First-principles data

The reaction [C6H6N]* + TiI4 → I* + [C6H6N]TiI3* at a full inhibitor layer of aniline (bound by aniline → C6H6N* + ½ H2; 4.5 per nm²) on clean (100) surface of TiN (lateral cell area: 1.78 nm²) was studied in optB88-vdW//r2SCAN+rVV10 (remark: not checked against measurements; a product has no bond to the surface, and might desorb; other bonds change too), where its energy of the adsorbed products relative to the separated reactants equals 0.00 eV.

Within transition-state theory on r2SCAN+rVV10, bis(ethylbenzene)molybdenum adsorbed on alpha-cristobalite SiO2(101) with 4.9 surface hydroxyls per nm² present as single silanols (10 Pa gas pressure, 1.63 nm² cell) (remark: not checked against measurements) is found to have a log10 of the equilibrium fractional coverage by the intact molecule at 250 °C, ignoring reactions of -5.3.

Within transition-state theory on rev-vdW-DF2//r2SCAN+rVV10, the reaction Mo(cht)(CO)2* + H2 → MoH(CO)2(cht·H)* on amorphous HfO2 surface with 6.7 OH per nm², after dissociative adsorption Mo(cht)(CO)3 → Mo(cht)(CO)2* + CO (10 Pa gas pressure, 1.19 nm² cell) (remark: not checked against measurements; a barrierless path may exist; a lower path may exist; one patch of a glass that a learned potential made; the precursor's own reaction is doubtful; the product can fall back, so it assumes a further step that takes 1 s; the reference surface relaxed to a lower form; the saddle may be that of another motion; the surface rearranged as it relaxed) is found to have a common logarithm of the net per-site reaction rate in s⁻¹ at 150 °C, competition from other reactions ignored of -15.7, a common logarithm of the net per-site reaction rate in s⁻¹ at 250 °C, competition from other reactions ignored of -14.6, a common logarithm of the net per-site reaction rate in s⁻¹ at 350 °C, competition from other reactions ignored of -14.0 and a common logarithm of the net per-site reaction rate in s⁻¹ at 450 °C, competition from other reactions ignored of -13.6.

Within transition-state theory on rev-vdW-DF2//r2SCAN+rVV10, the reaction C2F3O* + H2 → C2HF3O + H* at a full inhibitor layer of CF3COOH (bound by CF3COOH → C2OF3* + O* + ½ H2; 3.4 per nm²) on bare W(110) slab (10 Pa gas pressure, 1.48 nm² cell) (remark: r2SCAN+rVV10 missed its lab check on layers' densities and losses; the loss may only thin the layer) is found to have a common logarithm of the net per-site reaction rate in s⁻¹ at 150 °C, competition from other reactions ignored of -13.3, a common logarithm of the net per-site reaction rate in s⁻¹ at 250 °C, competition from other reactions ignored of -7.8, a common logarithm of the net per-site reaction rate in s⁻¹ at 350 °C, competition from other reactions ignored of -5.2 and a common logarithm of the net per-site reaction rate in s⁻¹ at 450 °C, competition from other reactions ignored of -3.4.

Within rev-vdW-DF2//r2SCAN+rVV10, the reaction C8H18O3P* → C8H17* + HO3P* at a full inhibitor layer of octylphosphonic acid (bound by OctPO3H2 → PC8H18O3* + ½ H2; 5.4 per nm²) on bare Cu(111) slab (lateral cell area: 1.48 nm²) (remark: r2SCAN+rVV10 missed its lab check on layers' densities and losses; other bonds change too; the products may lie far above their lowest places) is found to have a reaction energy excluding product desorption of 2.47 eV.